DFT results

ωB97M-V/C-PCM//B3LYP-D4 predicts that Si–N bond cleavage by aqueous OH⁻ in the silicon nitride cluster model Si(NH₂)₃-NHSi(OH)₃ (1 M etchant, 3 more waters treated explicitly, associative channel, distinct from the lowest-lying path found) (remark: this method missed its lab check; ωB97M-V's Si-N barriers are far below those from measured etch rates) has an effective activation Gibbs energy at 25 °C (maximum rise above the lowest preceding minimum, reactants included) of 51.7 kJ mol⁻¹.
ωB97M-V/SMD//B3LYP-D4 predicts that the aqueous cleavage of the Si-N bond of Si(NH2)F2-NHSiH3 (a cluster model of silicon nitride) by HF with H3O⁺ (3 further explicit waters, etchant at 1 mol/L, its parts already together, associative path) (remark: this method missed its lab check; probably overstates the barrier, as another protonated group would leave first; ωB97M-V's Si-N barriers are far below those from measured etch rates) has a free energy of activation ΔG_act (25 °C, max. rise from reactants or any prior minimum, even off-path) of 50.1 kJ mol⁻¹ and a common logarithm of the transition-state theory (TST) rate per bond per second with 1 molar pre-associated etchant at 25 °C of 4.0.
DLPNO-CCSD(T)/CBS//B3LYP-D4 plus ωB97M-V/SMD solvation gives the aqueous cleavage of the Al-N bond of [Al(OH)3-NH2]⁻ (a cluster model of AlN in an alkali) by acid hydrolysis with H3O⁺ (hydrolytic pathway, 1 M etchant, 3 added explicit waters) (remark: this method missed its lab check; the metal has fewer neighbors than in many solids, so may react far more easily than its film; the metal may hold too few waters; ωB97M-V's barriers on metals are below measured ones) an effective activation Gibbs energy at 25 °C (maximum rise above the lowest preceding minimum, reactants included) of 30.5 kJ mol⁻¹ and a log10 of the reaction rate per bond in 1/s from the Eyring equation at 25 °C with 1 M etchant of 7.5.
LC-ωPBE-D3(BJ)/SMD//B3LYP-D4 gives Si–N bond cleavage in the silicon nitride cluster model Si(NH₂)₃-NH₂ by HF with HCl in aqueous solution (explicit solvation by 3 extra waters, 1 molar etchant in preassociated form, associative channel) (remark: this method missed its lab check; ωB97M-V's Si-N barriers are far below those from measured etch rates) an effective activation Gibbs energy at 25 °C (maximum rise above the lowest preceding minimum, reactants included) of 44.8 kJ mol⁻¹ and a common logarithm of the transition-state theory (TST) rate per bond per second with 1 molar pre-associated etchant at 25 °C of 4.9.
r2SCAN-D4/SMD//B3LYP-D4 gives the aqueous cleavage of the Si-O bond of Si(OH)3-OCH3 (a cluster model of deposited SiO2) by water (in neat water with 3 additional explicit waters, associative route) (remark: this method missed its lab check) an effective activation Gibbs energy at 25 °C (maximum rise above the lowest preceding minimum, reactants included) of 74.1 kJ mol⁻¹ and a log10 of the reaction rate per bond in 1/s from the Eyring equation for pure water at 25 °C of -0.2.
DLPNO-CCSD(T)/CBS//B3LYP-D4 plus ωB97M-V/SMD solvation predicts that the water-induced splitting of the Si–N linkage of Si(OH)₂F-NHSiH₃ (a molecular model of silicon nitride) in aqueous media (in neat water with 3 additional explicit waters, associative route) (remark: this method missed its lab check; ωB97M-V's Si-N barriers are far below those from measured etch rates) has an effective activation Gibbs energy at 25 °C (maximum rise above the lowest preceding minimum, reactants included) of 69.9 kJ mol⁻¹ and a log10 of the reaction rate per bond in 1/s from the Eyring equation for pure water at 25 °C of 0.5.
r2SCAN-D4/SMD//B3LYP-D4 gives Hf–O bond cleavage by F⁻ in the hafnium silicate cluster model Hf(OH)₃-OSi(OH)₃ in aqueous solution (microsolvated by 3 extra waters, 1 mol/L etchant, metal binds the entering ligand first) (remark: this method missed its lab check; the metal has fewer neighbors than in many solids, so may react far more easily than its film; the metal may hold too few waters; ωB97M-V's barriers on metals are below measured ones; forms with a further bridge, which can be much lower, were left out) an effective activation Gibbs energy at 25 °C (maximum rise above the lowest preceding minimum, reactants included) of 46.7 kJ mol⁻¹ and a log10 of the reaction rate per bond in 1/s from the Eyring equation at 25 °C with 1 M etchant of 4.6.
ωB97M-V/SMD//B3LYP-D4 gives aqueous-phase scission of the silicon–oxygen bond in SiF₃-OSiH₃ (a molecular model for SiO₂) by H₂SO₄ (3 more waters included explicitly, 1 mol dm⁻³ etchant with its components already associated, proceeds associatively, not by the lowest path found) (remark: this method missed its lab check) an effective activation Gibbs energy at 25 °C (maximum rise above the lowest preceding minimum, reactants included) of 66.0 kJ mol⁻¹.
r2SCAN-D4/SMD//B3LYP-D4 gives the aqueous oxidation of the Ge-Si bond of GeH-Si at a corner of a ten-atom cage cut from silicon and capped with H, as on a (111) face, with Si elsewhere (a cluster model of SiGe) by HO2⁻ (3 further explicit waters, etchant at 1 mol/L, multistep oxidation) (remark: this method missed its lab check; ωB97M-V's barriers for Ge and SiGe are far above those from measured etch rates) an effective activation Gibbs energy at 25 °C (maximum rise above the lowest preceding minimum, reactants included) of 41.3 kJ mol⁻¹ and a log10 of the reaction rate per bond in 1/s from the Eyring equation at 25 °C with 1 M etchant of 5.6.
ωB97M-V/SMD//B3LYP-D4 predicts that the aqueous reaction of water with Si(OH)₃-NHSiH₃ (a model cluster for silicon nitride) that breaks the Si–N bond with the help of H₂PO₄⁻ (plus 3 explicit H2O, etchant conc. 1 M, proceeding associatively) (remark: this method missed its lab check; ωB97M-V's Si-N barriers are far below those from measured etch rates) has an effective activation Gibbs energy at 25 °C (maximum rise above the lowest preceding minimum, reactants included) of 55.3 kJ mol⁻¹, a log10 of the reaction rate per bond in 1/s from the Eyring equation at 25 °C with 1 M etchant of 3.1 and a log k_2 (Eyring, per bond, k_2 in M⁻¹ s⁻¹, 25 °C, infinite dilution) of 3.1.
ωB97M-V/C-PCM//B3LYP-D4 predicts that Si-N bond scission by aqueous H₃PO₄ in Si(NH₂)₂F-NHSiH₃ (a model cluster for Si3N4) (no further explicit waters, etchant at 1 mol/L, associative path) (remark: this method missed its lab check; probably overstates the barrier, as another protonated group would leave first; ωB97M-V's Si-N barriers are far below those from measured etch rates) has a free energy of activation ΔG_act (25 °C, max. rise from reactants or any prior minimum, even off-path) of 46.8 kJ mol⁻¹ and a log10 of the reaction rate per bond in 1/s from the Eyring equation at 25 °C with 1 M etchant of 4.6.
DLPNO-CCSD(T)/CBS//B3LYP-D4 plus ωB97M-V/SMD solvation predicts that the aqueous cleavage of the Si-O bond of Si(NH2)(OH)2-OSiH3 (a cluster model of silicon oxynitride) by HF (3 further explicit waters, etchant at 1 mol/L, an alternative to the lowest path found, associative path) (remark: this method missed its lab check) has an effective activation Gibbs energy at 25 °C (maximum rise above the lowest preceding minimum, reactants included) of 96.1 kJ mol⁻¹.
ωB97M-V/C-PCM//B3LYP-D4 predicts that the aqueous-phase scission of the Si-O linkage by HF in the Si(CH₃)(OH)₂-OSiH₃ cluster representing a low-κ SiCOH dielectric (plus 3 explicit H2O, etchant conc. 1 M, proceeding associatively) (remark: this method missed its lab check) has an effective activation Gibbs energy at 25 °C (maximum rise above the lowest preceding minimum, reactants included) of 76.5 kJ mol⁻¹ and a log10 of the reaction rate per bond in 1/s from the Eyring equation at 25 °C with 1 M etchant of -0.6.
ωB97M-V/C-PCM//B3LYP-D4 gives Ge-H scission by OH⁻ (aq., GeH₂(SiH₃)-H cluster for SiGe) (reactants plus 3 explicit H2O, etchant conc. 1 M, direct non-adduct route) (remark: this method missed its lab check; ωB97M-V's barriers for Ge and SiGe are far above those from measured etch rates) an effective activation Gibbs energy at 25 °C (maximum rise above the lowest preceding minimum, reactants included) of 121.9 kJ mol⁻¹ and a log10 of the reaction rate per bond in 1/s from the Eyring equation at 25 °C with 1 M etchant of -8.6.
ωB97M-V/C-PCM//B3LYP-D4 predicts that the silicon nitride wet-etch step in which water, aided by H₃PO₄, cleaves the Si-N bond of the model cluster SiH(OH)₂-NHSiH₃ in aqueous solution (plus 3 explicit H2O, etchant conc. 1 M, proceeding associatively) (remark: this method missed its lab check; ωB97M-V's Si-N barriers are far below those from measured etch rates) has an effective activation Gibbs energy at 25 °C (maximum rise above the lowest preceding minimum, reactants included) of 46.1 kJ mol⁻¹ and a log10 of the reaction rate per bond in 1/s from the Eyring equation at 25 °C with 1 M etchant of 4.7.
ωB97M-V/C-PCM//B3LYP-D4 predicts that the aqueous cleavage of the Si-H bond of Si(SiH3)3-H (a cluster model of silicon) by HO2⁻ (keeping its O-O bond) (plus 3 explicit H2O, etchant conc. 1 M, proceeding associatively) (remark: this method missed its lab check) has an effective activation Gibbs energy at 25 °C (maximum rise above the lowest preceding minimum, reactants included) of 76.7 kJ mol⁻¹ and a log10 of the reaction rate per bond in 1/s from the Eyring equation at 25 °C with 1 M etchant of -0.7.
ωB97M-V/SMD//B3LYP-D4 predicts that Si–O bond hydrolysis of the low-k SiCOH model cluster Si(CH₃)₂(OH)-OSiH₃ in liquid water (+3 explicit H2O, pure H2O, associative, not the lowest path found) (remark: this method missed its lab check) has an effective activation Gibbs energy at 25 °C (maximum rise above the lowest preceding minimum, reactants included) of 130.3 kJ mol⁻¹.
LC-ωPBE-D3(BJ)/SMD//B3LYP-D4 predicts that the aqueous cleavage of the Si-H bond of Si(OSiH3)(SiH3)(OH)-H (a cluster model of silicon with oxygen) by F⁻ (plus 3 explicit H2O, etchant conc. 1 M, proceeding associatively) (remark: this method missed its lab check) has an effective activation Gibbs energy at 25 °C (maximum rise above the lowest preceding minimum, reactants included) of 76.1 kJ mol⁻¹ and a log10 of the reaction rate per bond in 1/s from the Eyring equation at 25 °C with 1 M etchant of -0.5.
LC-ωPBE-D3(BJ)/SMD//B3LYP-D4 gives the aqueous cleavage of the Si-O bond of Si(OH)2(O⁻)-OSiH3 (a cluster model of SiO2 in an alkali) by H3PO4 (plus 3 explicit H2O, etchant conc. 1 M, proceeding associatively) (remark: this method missed its lab check) an effective activation Gibbs energy at 25 °C (maximum rise above the lowest preceding minimum, reactants included) of 63.2 kJ mol⁻¹ and a log10 of the reaction rate per bond in 1/s from the Eyring equation at 25 °C with 1 M etchant of 1.7.
PBE0-D3(BJ)/SMD//B3LYP-D4 predicts that the aqueous VO(OH)₂-OVO(OH)₂ + H₂O₂ reaction (V–O cleaved, etchant O–O bond preserved, V₂O₅ cluster model) (microsolvated by 3 extra waters, 1 mol/L etchant, metal binds the entering ligand first) (remark: this method missed its lab check; the metal has fewer neighbors than in many solids, so may react far more easily than its film; the metal may hold too few waters; ωB97M-V's barriers on metals are below measured ones; forms with a further bridge, which can be much lower, were left out) has an effective activation Gibbs energy at 25 °C (maximum rise above the lowest preceding minimum, reactants included) of 64.0 kJ mol⁻¹ and a log10 of the reaction rate per bond in 1/s from the Eyring equation at 25 °C with 1 M etchant of 1.6.
PBE0-D3(BJ)/SMD//B3LYP-D4 predicts that the aqueous cleavage of the Si-N bond of Si(NHSiH3)2(NH2)-NH2 (a cluster model of silicon nitride) by water (helped by H3PO4) (3 further explicit waters, etchant at 1 mol/L, associative path) (remark: this method missed its lab check; ωB97M-V's Si-N barriers are far below those from measured etch rates) has a free energy of activation ΔG_act (25 °C, max. rise from reactants or any prior minimum, even off-path) of 70.1 kJ mol⁻¹ and a log10 of the reaction rate per bond in 1/s from the Eyring equation at 25 °C with 1 M etchant of 0.5.
PBE0-D3(BJ)/SMD//B3LYP-D4 gives Si-N bond scission by aqueous NH₃ in Si(NHSiH₃)₂(OH)-NHSiH₃ (a model cluster for Si3N4) (plus 3 explicit H2O, etchant conc. 1 M, proceeding associatively) (remark: this method missed its lab check; ωB97M-V's Si-N barriers are far below those from measured etch rates) an effective activation Gibbs energy at 25 °C (maximum rise above the lowest preceding minimum, reactants included) of 91.1 kJ mol⁻¹ and a log10 of the reaction rate per bond in 1/s from the Eyring equation at 25 °C with 1 M etchant of -3.2.
ωB97M-V/C-PCM//B3LYP-D4 predicts that the Si–N scission of a water-solvated silicon nitride cluster (Si(NHSiH₃)₃-NH₂) by HF in combination with the H₃O⁺ cation (explicit solvation by 3 extra waters, 1 molar etchant in preassociated form, associative channel) (remark: this method missed its lab check; ωB97M-V's Si-N barriers are far below those from measured etch rates) has an effective activation Gibbs energy at 25 °C (maximum rise above the lowest preceding minimum, reactants included) of 34.2 kJ mol⁻¹ and a common logarithm of the transition-state theory (TST) rate per bond per second with 1 molar pre-associated etchant at 25 °C of 6.8.
r2SCAN-D4/SMD//B3LYP-D4 gives the aqueous cleavage of the Zr-O bond of Zr(OH)2F-OZr(OH)3 (a cluster model of ZrO2) by HF with H3O⁺ (3 further explicit waters, etchant at 1 mol/L, its parts already together, a path on which the metal first binds the new group) (remark: this method missed its lab check; the metal has fewer neighbors than in many solids, so may react far more easily than its film; the metal may hold too few waters; ωB97M-V's barriers on metals are below measured ones; forms with a further bridge, which can be much lower, were left out) an effective activation Gibbs energy at 25 °C (maximum rise above the lowest preceding minimum, reactants included) of 52.9 kJ mol⁻¹ and a common logarithm of the transition-state theory (TST) rate per bond per second with 1 molar pre-associated etchant at 25 °C of 3.5.
PBE0-D3(BJ)/SMD//B3LYP-D4 predicts that the aqueous cleavage of the Si-N bond of Si(NHSiH3)3-NH2 (a cluster model of silicon nitride) by HO2⁻ (keeping its O-O bond) (plus 3 explicit H2O, etchant conc. 1 M, proceeding associatively) (remark: this method missed its lab check; ωB97M-V's Si-N barriers are far below those from measured etch rates) has an effective activation Gibbs energy at 25 °C (maximum rise above the lowest preceding minimum, reactants included) of 55.8 kJ mol⁻¹ and a log10 of the reaction rate per bond in 1/s from the Eyring equation at 25 °C with 1 M etchant of 3.0.
PBE0-D3(BJ)/SMD//B3LYP-D4 gives the aqueous Si–H cleavage reaction between HCl and Si(OSiH₃)₃-H (a molecular model of the native oxide layer on Si) (with 3 extra waters treated explicitly, 1 mol L⁻¹ preassembled etchant, direct pathway involving no adduct) (remark: this method missed its lab check) an effective activation Gibbs energy at 25 °C (maximum rise above the lowest preceding minimum, reactants included) of 129.5 kJ mol⁻¹ and a common logarithm of the transition-state theory (TST) rate per bond per second with 1 molar pre-associated etchant at 25 °C of -9.9.
r2SCAN-D4/SMD//B3LYP-D4 predicts that oxidation by aqueous ClO⁻ of the Si–H bond in silicon modeled as a Si(SiH₃)₃–H cluster (+3 explicit H2O, 1 M etchant, 1-step oxidation, alternative to the lowest route found) (remark: this method missed its lab check) has an effective activation Gibbs energy at 25 °C (maximum rise above the lowest preceding minimum, reactants included) of 52.2 kJ mol⁻¹.
LC-ωPBE-D3(BJ)/SMD//B3LYP-D4 predicts that the aqueous cleavage of the B-O bond of [B(OH)F2-OSiH3]⁻ (a cluster model of borosilicate glass) by acid hydrolysis with H3O⁺ (3 further explicit waters, etchant at 1 mol/L, an alternative to the lowest path found, direct path with no adduct) (remark: this method missed its lab check) has an effective activation Gibbs energy at 25 °C (maximum rise above the lowest preceding minimum, reactants included) of 79.0 kJ mol⁻¹.
r2SCAN-D4/SMD//B3LYP-D4 predicts that the aqueous cleavage of the Zn-O bond of Zn(OH)(H2O)2-OZn(OH)(H2O)2 (a cluster model of an oxide of In, Ga, Zn or Sn, such as IGZO or ITO) by water (helped by NH3) (hydrolytic pathway, 1 M etchant, 3 added explicit waters) (remark: this method missed its lab check; the metal has fewer neighbors than in many solids, so may react far more easily than its film; the metal may hold too few waters; ωB97M-V's barriers on metals are below measured ones; forms with a further bridge, which can be much lower, were left out) has a free energy of activation ΔG_act (25 °C, max. rise from reactants or any prior minimum, even off-path) of 62.7 kJ mol⁻¹ and a log10 of the reaction rate per bond in 1/s from the Eyring equation at 25 °C with 1 M etchant of 1.8.
LC-ωPBE-D3(BJ)/SMD//B3LYP-D4 predicts that neutral aqueous hydrolysis of GeH(SiH₃)(OH)–SiH₃ (a cluster mimicking SiGe) at the Ge–Si bond (direct mechanism in pure water, no adduct, 3 extra explicit H2O, alternative to the lowest-energy path found) (remark: this method missed its lab check; rough, as a constrained structure stands in for a saddle; ωB97M-V's barriers for Ge and SiGe are far above those from measured etch rates) has an effective activation Gibbs energy at 25 °C (maximum rise above the lowest preceding minimum, reactants included) of 178.5 kJ mol⁻¹.
ωB97M-V/SMD//B3LYP-D4 gives NH₃-facilitated water attack on cluster-modeled AlN (Al(OH)₂(H₂O)-NHAl(OH)₂(H₂O)) with Al-N bond rupture in an aqueous medium (hydrolytic pathway, 1 M etchant, 3 added explicit waters) (remark: this method missed its lab check; the metal has fewer neighbors than in many solids, so may react far more easily than its film; the metal may hold too few waters; ωB97M-V's barriers on metals are below measured ones; forms with a further bridge, which can be much lower, were left out) an effective activation Gibbs energy at 25 °C (maximum rise above the lowest preceding minimum, reactants included) of 52.8 kJ mol⁻¹ and a log10 of the reaction rate per bond in 1/s from the Eyring equation at 25 °C with 1 M etchant of 3.5.
ωB97M-V/SMD//B3LYP-D4 predicts that the aqueous cleavage of the Si-O bond of Si(OH)2F-OH by F⁻ (3 further explicit waters, etchant at 1 mol/L, associative path) (remark: this method missed its lab check) has an effective activation Gibbs energy at 25 °C (maximum rise above the lowest preceding minimum, reactants included) of 75.4 kJ mol⁻¹, a log10 of the reaction rate per bond in 1/s from the Eyring equation at 25 °C with 1 M etchant of -0.4 and a log k_2 (Eyring, per bond, k_2 in M⁻¹ s⁻¹, 25 °C, infinite dilution) of -0.2.